Computed values

atomic Ir adsorbed on Si-terminated IrSi(011) (axes b < a < c) precovered with 5.1 F per nm², 1.57 nm² surface supercell | rev-vdW-DF2 (remark: the surface itself rearranges) | shortest Ir–Si bond length between adsorbate and surface: 2.29 Å | shortest bond between an Ir atom of the adsorbate and an Ir atom of the surface: 2.52 Å